{"compound": "Er6Pd2Al", "space_group": "#71", "method": "DFT (r2SCAN)", "weight gain in the first step of magnesium uptake [%]": 2.0}
{"compound": "La2Ga6Al", "space_group": "#38", "method": "DFT (r2SCAN)", "weight gain in the first step of magnesium uptake [%]": 1.5}